Simulation summary

rock-salt yttrium monoarsenide; r²SCAN; density of states N(E) averaged over approximately E_F ± 0.2 eV 0.077 states/eV per atom